[r²SCAN+D3(BJ)] Hf3Ti2S4Se6 in Cm: V/N = 22.8 Å³ per atom
[GGA-PBEsol] Fe3Ni4Ga in I4/mmm: V/N = 11.0 Å³ per atom
[GGA-PBEsol] RhPd8 in I4/mmm: V/N = 14.4 Å³ per atom
[HSE] CaAg2S2 in P-3m1: V/N = 20.9 Å³ per atom
[GGA-PBEsol] Cs2CuMnI6 in I4/mmm: V/N = 36.4 Å³ per atom
[GGA-PBEsol] SnC in R-3m: V/N = 16.4 Å³ per atom
[r²SCAN] Ba2Bi2O5 in Pnma: V/N = 21.5 Å³ per atom
[r²SCAN] Zr3TiCo2Ge2 in Pm: V/N = 17.0 Å³ per atom